Within r²SCAN, InGa2BP4 (R3m) (at the lattice parameters of InGa2BAs4) is found to have an average nearest-neighbor distance ⟨d_NN⟩ of 2.325 Å and an avg. 1NN shell distance (P site) of 2.403 Å.
Rb2AsAgCl6 (Fm-3m) (on the lattice of Rb2ScAgCl6) was studied in HSE, where its average nearest-neighbor distance ⟨d_NN⟩ equals 2.757 Å and its average distance from the As site to its 6 nearest neighbors equals 2.493 Å.
Within r²SCAN, TaRu (P4/nmm) (on the lattice of VRu) is found to have an average nearest-neighbor distance ⟨d_NN⟩ of 2.505 Å and an average distance from the Ta site to its 8 nearest neighbors of 2.600 Å.
SrTiN2 (R-3m) (on the lattice of SrHfN2) was studied in r²SCAN, where its average nearest-neighbor distance ⟨d_NN⟩ equals 2.334 Å and its average distance from the Ti site to its 6 nearest neighbors equals 2.224 Å.
Within r²SCAN, cubic TaC ([111] axis strained by +3%, remaining dimensions unchanged) is found to have an average nearest-neighbor distance ⟨d_NN⟩ of 2.254 Å, a shortest center-to-vertex distance in the C coordination polyhedron of 2.254 Å and a longest C–X distance (X = first-shell neighbor) of 2.254 Å.
Within r²SCAN, YMgPd6 (P4/mmm) (at the lattice parameters of CaMgPd6) is found to have an average nearest-neighbor distance ⟨d_NN⟩ of 2.789 Å and an average distance from the Y site to its 12 nearest neighbors of 2.880 Å.
Within HSE06+D3, γ-InSe (shear strain of +1.12% between the [1-100] and [11-20] directions) is found to have an average nearest-neighbor distance ⟨d_NN⟩ of 2.637 Å, a shortest center-to-vertex distance in the In coordination polyhedron of 2.637 Å and a longest In–X distance (X = first-shell neighbor) of 2.789 Å.
HgAlSeI (P3m1) (at the lattice parameters of HgAlTeI) was studied in HSE, where its average nearest-neighbor distance ⟨d_NN⟩ equals 2.911 Å and its average distance from the Se site to its 3 nearest neighbors equals 2.574 Å.
Ga7P3As2Sb2 (R3m) (shear strain of +1.2% between the [11-20] and [0001] directions) was studied in r²SCAN, where its average nearest-neighbor distance ⟨d_NN⟩ equals 2.432 Å, its shortest center-to-vertex distance in the As coordination polyhedron equals 2.453 Å and its longest As–X distance (X = first-shell neighbor) equals 2.471 Å.
Within HSE, Rb4Li2BiSb (Amm2) ([001] axis strained by +3%, remaining dimensions unchanged) is found to have an average nearest-neighbor distance ⟨d_NN⟩ of 3.246 Å, a shortest center-to-vertex distance in the Sb coordination polyhedron of 2.711 Å and a longest Sb–X distance (X = first-shell neighbor) of 2.711 Å.
Within r²SCAN, In2Ga2As3Sb (P3m1) (+1% biaxial strain in the (0001) plane, other dimensions held) is found to have an average nearest-neighbor distance ⟨d_NN⟩ of 2.566 Å, a shortest center-to-vertex distance in the As coordination polyhedron of 2.480 Å and a longest As–X distance (X = first-shell neighbor) of 2.641 Å.
Within GGA-PBEsol, Zn2Hg2STe3 (R3m) (on the lattice of Cd2Hg2STe3) is found to have an average nearest-neighbor distance ⟨d_NN⟩ of 2.650 Å and an average distance from the Zn site to its 4 nearest neighbors of 2.693 Å.